Calculated properties

When GeSiC (P-3m1) ((0001) in-plane biaxial strain of -2.4%) is calculated with rev-vdW-DF2, the V/N is 14.3 Å³ per atom.
We ran HSE06 on ScAgCr2O8 (I-4m2) (at p = 12 GPa) and found that its ΔV/V_0 is -8.760 %.
We ran HSEsol on BaSrZr2O6 (Pmm2) and found that its theoretical E_g^dir is 5.085 eV.
We ran LDA on NCl (P-1) and found that its theoretical electronic band gap is 2.63 eV.
We ran PET-MAD-S 1.6 (machine-learned potential) on CdCuZn2O4 (P2/m) (at p = 4 GPa) and found that its V/N is 10.3 Å³ per atom.
When UCoAl (P-62m) ((0001) in-plane biaxial strain of +2.25%) is calculated with r2SCAN (remark: doubtful: a reported test of magnetic order or of stability may not show what is said of it), the maximum site-projected spin moment is 1.841 Bohr magnetons.
When Ba3As2O8 (R-3m) (in the Ba3Nb2O8 lattice) is calculated with PBEsol, the theoretical electronic band gap is 3.77 eV.
We ran PBEsol on Cu2B2SSe3 (P1) and found that its directionally averaged hole effective mass (harmonic mean) is 0.370 m0.
When Pd4CoIr7 (C2) is calculated with MACE-MPA-0 (machine-learned potential), the V/N is 14.4 Å³ per atom.
When IrSnSe4 (P2/m) is calculated with RPA@r2SCAN, the enthalpy of formation is -0.38 eV per atom.
We ran r2SCAN+D3(BJ) on Ti3PtS8 (R-3m) ((0001) in-plane biaxial strain of +4.5%) and found that its E_strained − E_unstrained is 34.12 meV per atom and its mean biaxial stress (tension positive) is 6.028 GPa.
We ran mBEEF on Ag7Pb (Fm-3m) and found that its V/N is 18.7 Å³ per atom.